DFT results

| compound | space group | case | theory | result |
|---|---|---|---|---|
| GeAs2Te4 | R-3m | (0001)-plane biaxial strain: +1% | rev-vdW-DF2 | E_strain 1.394 meV atom⁻¹; average in-plane stress (tensile positive) 0.800 GPa |
| FePt4Pd3 | I4/mmm | - | r2SCAN-L | magnetization M 0.7 μB per atom |
| Sc2InSe | P6_3/mmc | - | PET-OMat-S (machine-learned potential) | wavenumber of the lowest-lying optical phonon at the Brillouin zone centre (negative if imaginary) 54.12 1/cm |
| NaCu3ZrSe2S2 | Cmm2 | - | PET-MAD-S 1.6+D3(BJ) (machine-learned potential) | formation enthalpy -0.9 eV per atom |